Formula & Symmetry & Case & Theory & Remark & Result \\
\hline
InGaZnO4 & P2/m & Si on Ga's site next to a vacancy of O, with its cations ordered, on the O site with 2 Ga + 2 Zn neighbours at a mean 1.99 Å, net spin 1 μB at charge +2 and 0 μB at charge +1, in a metastable form at charge +2 & HISS + one-dimensional multiphonon theory with HSE06 coupling & one charge is never the lowest (negative U); the pair isn't bound at some charges; near or past the s-wave limit, so it only shows fast capture; such values missed their lab check badly, and real capture can be far faster & electron-capture cross section of the +2 charge state at 300 K, direct multiphonon process 3.1e-12 cm² \\
wurtzite AlN & P63mc & Y on Al's site next to a vacancy of Al, net spin 2 μB at charge +1 and 3 μB at charge 0, in a metastable form at charge 0 & r²SCAN + one-dimensional multiphonon theory with HSE06 coupling & the same atoms are lower as another defect; a lower electronic state was found; from an extrapolated curve; such values missed their lab check badly, and real capture can be far faster & σp(T = 300 K) for direct multiphonon capture of a hole at a defect of charge 0 7.7e-21 cm² \\
β-Si₃N₄ & - & phosphorus substitutional on nitrogen (P_N), N site with 3 Si ligands, mean bond length 1.73 Å, net spin moment 0 μB when the charge is +2 and 1 μB when it is +1 & HSE06 + one-dimensional multiphonon theory & one charge is never the lowest (negative U); such values missed their lab check badly, and real capture can be far faster & σp(T = 300 K) for direct multiphonon capture of a hole at a defect of charge +1 6.3e-18 cm²; σp(T = 150 K) for direct multiphonon capture of a hole at a defect of charge +1 4.7e-19 cm²; σp(T = 450 K) for direct multiphonon capture of a hole at a defect of charge +1 2e-17 cm²; hole trapping coefficient at 300 K via direct multiphonon emission, trap charge state +1 prior to capture 7.3e-11 cm³/s; activation energy of the hole capture cross section near 300 K for charge state +1 0.08 eV \\
diamond cubic Si & Fd3̄m, #227 & substitutional boron atom complexed with a substitutional indium atom (B_Si–In_Si), overall spin moment 1 μB when the defect charge is -1, 0 μB when it is -2 & HISS + one-dimensional multiphonon theory with HSE06 coupling & the pair isn't bound at some charges; from an extrapolated curve; other routes probably dominate; such values missed their lab check badly, and real capture can be far faster & σp(T = 300 K) for direct multiphonon capture of a hole at a defect of charge -2 8.8e-20 cm² \\
4H-SiC & P6₃mc, #186 & magnesium substitutional on silicon (Mg_Si), at the k site of Si, total magnetic moment 1 μ_B for q = -1 and 0 μ_B for q = -2 & HSE06 + one-dimensional multiphonon theory & from an extrapolated curve; other routes probably dominate; such values missed their lab check badly, and real capture can be far faster & σp(T = 300 K) for direct multiphonon capture of a hole at a defect of charge -2 4.2e-16 cm²; σp(T = 150 K) for direct multiphonon capture of a hole at a defect of charge -2 6.5e-16 cm²; σp(T = 450 K) for direct multiphonon capture of a hole at a defect of charge -2 4.6e-16 cm²; hole trapping coefficient at 300 K via direct multiphonon emission, trap charge state -2 prior to capture 3.9e-09 cm³/s; activation energy of the hole capture cross section near 300 K for charge state -2 0.00 eV \\
wurtzite GaN & P6₃mc, #186 & nitrogen monovacancy complexed with an interstitial hydrogen atom (V_N–Hᵢ), overall spin moment 1 μB when the defect charge is +1, 0 μB when it is 0 & r²SCAN + one-dimensional multiphonon theory with HSE06 coupling & one charge is never the lowest (negative U); such values missed their lab check badly, and real capture can be far faster & σp(T = 300 K) for direct multiphonon capture of a hole at a defect of charge 0 4.7e-16 cm² \\
α-Al2O3 & R-3c & Ru on Al's site, net spin 1 μB at charge -2 and 2 μB at charge -3, in a metastable form at charge -2 & HISS + one-dimensional multiphonon theory with HSE06 coupling & one charge is never the lowest (negative U); the carrier changes its orbital on the way; other routes probably dominate; such values missed their lab check badly, and real capture can be far faster & electron-capture cross section of the -2 charge state at 300 K, direct multiphonon process 2.3e-23 cm² \\
HfSiO₄ & I4₁/amd, #141 & aluminum substitutional on silicon (Al_Si), overall spin moment 2 μB when the defect charge is +1, 1 μB when it is 0 & HSE06 + one-dimensional multiphonon theory & the same atoms are lower as another defect; from an extrapolated curve; near or past the s-wave limit, so it only shows fast capture; such values missed their lab check badly, and real capture can be far faster & σp(T = 300 K) for direct multiphonon capture of a hole at a defect of charge 0 6e-17 cm²; σp(T = 150 K) for direct multiphonon capture of a hole at a defect of charge 0 5.8e-18 cm²; σp(T = 450 K) for direct multiphonon capture of a hole at a defect of charge 0 1.8e-16 cm²; hole trapping coefficient at 300 K via direct multiphonon emission, trap charge state 0 prior to capture 3.7e-10 cm³/s; activation energy of the hole capture cross section near 300 K for charge state 0 0.08 eV \\